Calculations on chalcopyrite copper gallium ditelluride with LAK yield a modulus of elasticity in shear (isotropic) of 28.0 GPa, a Young's modulus (isotropic average) of 70.5 GPa, a Poisson's ratio (polycrystalline average) of 0.257, a single-crystal elastic constant C11 of 72.7 GPa, a single-crystal elastic constant C12 of 33.5 GPa and a single-crystal elastic constant C13 of 36.7 GPa. In the lab, it shows a Young's modulus of 60.4 GPa (chalcopyrite, ultrasound). Calculations on cubic perovskite KMnF3 [Pm-3m] with r²SCAN yield a modulus of elasticity in shear (isotropic) of 30.9 GPa, a Young's modulus (isotropic average) of 80.8 GPa, a Poisson's ratio (polycrystalline average) of 0.307, a single-crystal elastic constant C11 of 126 GPa, a single-crystal elastic constant C12 of 41.6 GPa and a single-crystal elastic constant C13 of 41.6 GPa. Experiment gives KMnF3 (Pm-3m) a shear modulus of 30.96 GPa (perovskite, single crystal, 298 K, Hill average of single-crystal constants, ultrasonic pulse), a Poisson's ratio of 0.294 (cubic perovskite, 298 K, Hill average of single-crystal elastic constants, ultrasonic pulse), a C11 of 115.3 GPa (perovskite, 293 K, sound velocity) and a C12 of 40.5 GPa (perovskite, single crystal, 298 K, Brillouin light scattering).